HSE gives F on O's site next to N on O's site in wurtzite ZnO [P63mc] (charge +1, spin 1/2, about Cs symmetry, nucleus: Zn with 3 O at 1.95 to 1.97 Å and 1 N at 2.03 Å, 2.03 Å from the atom with the most spin, mean of 2 alike) (remark: the isotropic part lacks core polarization) a ⁶⁷Zn principal hyperfine coupling constant (smallest in magnitude) of -6.97 MHz, an intermediate-magnitude principal value of the ⁶⁷Zn hyperfine tensor of -10.9 MHz and a ⁶⁷Zn A-tensor principal value (largest by magnitude) of 15.7 MHz.
HSE predicts that a Zn_Ga center in IGZO [P2/m, #10] (Ga and Zn ordered in rows, charge +1, spin 1, about Cs symmetry, nucleus: Zn with 4 O at 1.94 to 1.99 Å, 2.47 Å from the atom with the most spin, mean of 2 alike) (remark: the isotropic part lacks core polarization) has a ⁶⁷Zn principal hyperfine coupling constant (smallest in magnitude) of -9.70 MHz, an intermediate-magnitude principal value of the ⁶⁷Zn hyperfine tensor of -13.9 MHz and a ⁶⁷Zn A-tensor principal value (largest by magnitude) of -14.2 MHz.